Task: estimate the DFT (r2SCAN) result for CuPd6Mn (space group Fm-3m, #225).
Answer: E_form -0.2 eV per atom